Q: What does GGA-PBEsol give for BaSrAl8 [Cmmm]?
A: The bulk modulus B0 is 55 GPa.

Q: What does PET-MAD-S 1.6 (machine-learned potential) give for Al1 Ga3 N2 Sb2 [Cm]?
A: The bulk modulus B0 is 85 GPa.

Q: What does MACE-MPA-0 (machine-learned potential) give for Mg2Ag3Zn [R-3m]?
A: The bulk modulus B0 is 69 GPa.

Task: estimate the GGA-PBE result for rock-salt YN [Fm-3m].
Answer: bulk modulus B0 160 GPa